Calculated properties

A Pb-on-Ga substitution (Pb_Ga) (site 2 of 2) in CaGa4O7 in C2/c, #15 (1 in 8) was studied in PBEsol, where its substitution energy E_sub equals 3.65 eV.

Br substituting for I in AuI in Fddd (1 in 16) was studied in LDA (remark: doubtful: it includes the strain energy of another functional's geometry), where its substitution energy E_sub equals -0.08 eV.

A Pb-on-Al substitution (Pb_Al) in α-trisodium hexafluoroaluminate (1 in 4) was studied in r²SCAN+rVV10, where its substitution energy E_sub equals 8.20 eV.

Within r²SCAN+D4, a Cl-on-I substitution (Cl_I) in BrFILa in R3m, #160 (1 in 7) is found to have a substitution energy E_sub of -0.95 eV.

An Al-on-In substitution (Al_In) (next to 4 Ag and 8 Ti) in AgIn3Ti4 in Fmmm, #69 (1 in 12) was studied in r²SCAN, where its substitution energy E_sub equals -0.16 eV.

Zn substituting for Al in Mg2RhAl4Ge2 in C2/m (1 in 16) was studied in PET-OMAD-S (machine-learned potential), where its substitution energy E_sub equals 0.42 eV.

A substitutional zinc impurity at the boron site (site 2 of 2) in boron disulfide (BS₂) in P2₁/c, monoclinic (1-in-8 replacement) was studied in r²SCAN+D3(BJ), where its substitution energy E_sub equals 1.21 eV.

A Sn-on-As substitution (Sn_As) in AsPb3Zr5 in P6_3/mcm, #193 (1 in 4) was studied in PET-MAD-S 1.6 (machine-learned potential), where its substitution energy E_sub equals 1.91 eV.

Within r²SCAN+D3(BJ), Se substituting for Bi (8-fold site) in Ba2ZnBi2 in Cmc21 (1 in 12) (remark: doubtful) is found to have a substitution energy E_sub of -1.74 eV.

Within GAM, a Pt-on-Cu substitution (Pt_Cu) in stannite-type Cu2HgSiTe4 (1 in 8) is found to have a substitution energy E_sub of 0.43 eV.

A Te-on-P substitution (Te_P) in PSe2Sr4 in Cmcm, #63 (1 in 6) was studied in PBEsol, where its substitution energy E_sub equals -0.49 eV.

A Ge-on-Al substitution (Ge_Al) in C15 Al2Sc (1 in 16) was studied in SevenNet-l3i5 (machine-learned potential), where its substitution energy E_sub equals -0.20 eV.

A C-on-N substitution (C_N) (site 4 of 4) in ordered Ga0.75Al0.25N in R3m, #160 (1 in 16) was studied in vdW-DF-cx (remark: doubtful: it includes the strain energy of another functional's geometry), where its substitution energy E_sub equals 4.49 eV.

Within PBEsol, an Ag-on-Ni substitution (Ag_Ni) in Co3Fe2NiPt2 in C2, #5 (1 in 4) is found to have a substitution energy E_sub of 1.14 eV.

A P-on-O substitution (P_O) (next to 2 Ca, 1 La and 1 Nb) in Ca2LaNbO6 in R3, #146 (1 in 18) was studied in r²SCAN, where its substitution energy E_sub equals 6.30 eV.

A Bi-on-Sn substitution (Bi_Sn) in CrO2Sn in P6_3/mmc, #194 (1 in 8) was studied in PBEsol, where its substitution energy E_sub equals 0.72 eV.